Computed values

(010)-oriented monoclinic NbS2Cl2 surface [C2/m, #12], top layer 2 Cl, then Nb, from the bulk band edges; HSE06; electron affinity 4.50 eV
alpha-quartz SiO2 [P3221], Al on Si's site next to interstitial Na; PBE0 (remark: the host may rearrange around Al_Si–Na_i(-2); some electrons of Al_Si–Na_i(-2) may be the host's own); transition level above valence band (0/-2) 7.92 eV
Si (silicon), diffusion of silicon-site antimony via silicon vacancies, singly positive; HSE06; migration barrier (in all three dimensions) 1.18 eV
(11-1)-oriented monoclinic Ba8Ni6N7 surface [C2/c, #15], top layer a half-occupied layer of Ba, then BaNi and N; r2SCAN; calculated gap at face 0.00 eV